Simulation summary

When an O atom (bonded to 1 In, 1 Ga and 1 Zn; 2.73 Å from the defect) at an O vacancy holding two H (charge +2; as one H on metal and a hydroxyl; the missing O was bonded to 1 In, 1 Ga and 1 Zn; nearest metals Ga at 1.8 Å, Zn at 2.1 Å, In at 2.1 Å, Ga at 3.0 Å and Zn at 3.6 Å) in amorphous In-Ga-Zn-O (In:Ga:Zn = 2:1:1) is calculated with r²SCAN (remark: such values missed their lab check; a learned potential made the glass; includes a lasting rearrangement of the glass), the ¹⁷O QCC (C_Q) is 3.69 MHz and the electric field gradient asymmetry parameter is 0.53.

We ran RPBE on r2SCAN geometries on substitutional aluminum on an nickel site in a-Ni₆₀Nb₄₀ (avg. over sites) (remark: the same calculation in r2SCAN missed its lab check; a learned potential made the glass; only 1 site gave a value; sites were chosen for an easy hop of the host's atom) and found that its activation energy of the vacancy hop relative to that of Ni itself (difference in barriers minus vacancy binding) is -0.20 eV.